| compound | space group | system | theory | remark | result |
|---|---|---|---|---|---|
| CoMoV2 | Fm-3m, no. 225 | v_Mo[0], 32-atom cell | PBEsol+DMFT | - | largest lasting moment of a d shell in the paramagnet 0.539 μB; largest instantaneous moment of a d shell 1.929 μB |
| MgCu2Zn10 | P-1 | Pt substituting for Cu (site 2 of 2), 1 in 4 | r2SCAN | - | substitution energy -1.27 eV |
| SrSeO4 | Cmcm | (100) surface, 11.2 Å film | HSEsol | - | ionization potential 8.74 eV |
| Ca2Pd2Sr | P4/mbm, no. 127 | - | PBEsol | doubtful | density of states within about 0.2 eV of the Fermi level 0.322 states/eV per atom |